monoclinic Cs2BaCd2Se4 (C2/m, no. 12) by PET-OMat-S (machine-learned potential) (remark: without LO-TO splitting) → maximum zone-center phonon frequency (no LO-TO splitting) 185 cm⁻¹
orthorhombic Ta2TiGe (Cmcm, no. 63) by HSE (remark: without LO-TO splitting) → maximum zone-center phonon frequency (no LO-TO splitting) 286 cm⁻¹
Ba2IrZnS6 (Fm-3m) by GGA-PBEsol (remark: without LO-TO splitting) → maximum zone-center phonon frequency (no LO-TO splitting) 414 cm⁻¹
tetragonal MgCu2SiS4 (I-42m, no. 121) by LDA (remark: without LO-TO splitting) → maximum zone-center phonon frequency (no LO-TO splitting) 516 cm⁻¹
trigonal Sn3S2Se4 (P3m1, no. 156) by MACE-MPA-0+D3(BJ) (machine-learned potential) (remark: without LO-TO splitting) → maximum zone-center phonon frequency (no LO-TO splitting) 305 cm⁻¹
monoclinic Ag2AuSb4 (C2/m, no. 12) by LDA (remark: without LO-TO splitting) → maximum zone-center phonon frequency (no LO-TO splitting) 168 cm⁻¹
orthorhombic ordered Sn0.5Ge0.5Se0.25Te0.75 (Cmmm, no. 65) by PET-OMAD-S (machine-learned potential) (remark: without LO-TO splitting) → maximum zone-center phonon frequency (no LO-TO splitting) 152 cm⁻¹
hexagonal SnSSe (P63mc, no. 186), +3% biaxial strain in the (0001) plane by r2SCAN+D3(BJ) (remark: without LO-TO splitting) → maximum zone-center phonon frequency (no LO-TO splitting) 310 cm⁻¹